Compound, Space group, Case, Theory, Remark, Result, observed
FeSi-type RuSi, P213, "Zn substituting for Si, 1 in 16", LDA, doubtful: it includes the strain energy of another functional's geometry, substitution energy E_sub 1.51 eV, -
Sn4RhLa2, Amm2, -, PET-MAD-S 1.6 (machine-learned potential), -, bulk modulus B 55 GPa, -
Rh7ScCa2P3, I-4m2, "yttrium-for-calcium substitution, 1 out of 4", HSE06, -, substitution energy E_sub -1.33 eV, -
SnInAu5Co, Pm, -, PBEsol, -, magnetization M 0.18 μB/atom, -
ZrAgAl, -, "(001) film, about 11 Å thick (on the ordered crystal's own axes), with Cu for the outermost Ag", HISS+SOC, -, electron work function 3.78 eV, -
AlNb3C2N2, P3m1, "neutral nitrogen vacancy (next to 3 Al and 1 Nb), 32-site supercell", r2SCAN, -, density of states within about 0.4 eV of the Fermi energy 0.455 states/eV per atom, -
Fe2UB6, Immm, -, r2SCAN, -, density of states within about 0.4 eV of the Fermi energy 0.531 states/eV per atom; spin polarization near the Fermi level 32.36 %; largest atomic spin magnetic moment 1.747 μB, -
BiSb3Te3, C2/m, "chlorine-for-tellurium substitution (next to 3 Bi and 3 Sb), 1 out of 18", optB88-vdW, doubtful: it includes the strain energy of another functional's geometry, substitution energy E_sub -0.85 eV, -
Sn6Nb6Sr, P6/mmm, -, rSCAN, -, density of states within about 0.4 eV of the Fermi energy 0.521 states/eV per atom, -
Mn5VTa4, P4/mmm, "(101) surface, film thickness 11.7 Å", PET-OMat-S (machine-learned potential), -, specific surface energy 3.15 J/m2, -
CaY2SnN, P4/mmm, "neutral N interstitial, 30-atom cell, from the pure elements", r2SCAN, -, formation energy -1.55 eV, -
Sn4CuAu2, C2/m, -, HSE12s, -, theoretical bandgap 0.00 eV, -
Zn2In2O5, R3m, -, HISS, -, theoretical widest band gap in the vicinity of the Fermi level 3.439 eV; theoretical HOMO-LUMO gap 3.439 eV, Zn2In2O5 (phase not stated): band gap 2.9 eV (3.6e+20 carriers per cm³)
Ni2PtFe2Mn, P4mm, "(110) surface, film thickness 7.4 Å", N12, not the ground state, density of states within about 0.2 eV of the Fermi energy 0.958 states/eV per atom; spin polarization near the Fermi level -58.13 %; largest atomic spin magnetic moment 3.859 μB, -
Cu2CaGe, P63/mmc, "(10-10) surface, film thickness 7.1 Å", PET-MAD-S 1.6 (machine-learned potential), -, specific surface energy 1.32 J/m2, -
MoSi5C6, P3m1, "antimony-for-silicon substitution (site 4 of 5), 1 out of 20", r²SCAN+SOC, -, substitution energy E_sub 4.01 eV, -
scandium aluminate, -, "(010) film, about 8 Å thick, orientation given in the ordered crystal's axes, with yttrium in place of the outermost scandium", HISS+SOC, -, theoretical minimum vertical band gap 5.338 eV, -
Cu8Au2Ge, C2/m, "(110) surface, film thickness 9.6 Å", r2SCAN, -, density of states within about 0.2 eV of the Fermi energy 0.365 states/eV per atom, -
Ni2Co, -, "(001) film, approximately 12 Å thick, {111} in cubic notation, with copper replacing the outermost nickel", r2SCAN, -, electron work function 4.92 eV, -
Ga4CaO7, C2/c, "beryllium-for-gallium substitution (site 2 of 2), 1 out of 8", MS-PBEl, -, theoretical widest band gap in the vicinity of the Fermi level 3.175 eV; theoretical HOMO-LUMO gap 0.000 eV, -
Pt3S2Se2Te2, P3m1, -, SCAN, doubtful, density of states within about 0.4 eV of the Fermi energy 0.240 states/eV per atom, -
ordered AlP0.5Sb0.5, I-42d, "(110) surface, film thickness 10.3 Å", LDA, -, electron affinity χ 4.71 eV, -
GaB5N6, P-62m, -, vdW-DF3-opt2, -, E_f -1.03 eV atom⁻¹, -
silver lanthanum molybdate, I-4, "tungsten-for-molybdenum substitution (site 1 of 2), with 25% tungsten", HSE06, -, "lattice parameter a 5.399 Å; unit-cell edge length c 11.69 Å; doped-site bond distance d_avg, averaged over the 4 nearest neighbours 1.778 Å; volume change per atom 0.228 %", -
InAu2La, P63/mmc, -, PBEsol, without LO-TO splitting, highest-frequency Γ mode without LO–TO splitting 130 cm-1, -
niobium monoxide, Pm-3m, "(110) surface, film thickness 3.9 Å", PBEsol, -, density of states within about 0.2 eV of the Fermi energy 0.821 states/eV per atom, -
ordered K0.6Na0.4I, Immm, -, HSE06, -, lattice parameter a 4.806 Å; cell length b 6.968 Å; unit-cell edge length c 24.49 Å, -
Ti2Si, I4/mcm, -, r²SCAN+D3(BJ)-ATM, -, density of states within about 0.4 eV of the Fermi energy 0.546 states/eV per atom, -
Ga3CuGd, I4mm, "(100) surface, film thickness 6.1 Å", HSE12, -, electron work function 4.14 eV, -
Mo2WO8, P-3m1, -, r²SCAN+rVV10, -, E_f -2.10 eV atom⁻¹, -
Al5PtCo4, P4/mmm, "neutral cobalt vacancy (site 2 of 2), 40-site supercell", r2SCAN, -, "avg. 1NN radial relaxation around the defect (+ outward, − inward) -0.043 Å; largest host-atom relaxation distance 0.104 Å", -
InAg4Au, P-1, -, PBEsol, -, lattice parameter a 4.182 Å; cell length b 5.035 Å; unit-cell edge length c 5.753 Å; volumetric mass density 11.84 g cm⁻³; average distance from each atom to its closest neighbor 2.855 Å; average nearest-neighbor distance around In (CN = 12) 2.914 Å, -